Computed values

Task: estimate the r²SCAN result for tetragonal WNi₄Pd₂Zn in P4̄m2.
Answer: density 11.57 g/cm³, mean distance to the nearest neighbour 2.576 Å, lattice constant a 3.675 Å, lattice constant c 7.405 Å and mean distance from the W site to its 12 nearest neighbours 2.593 Å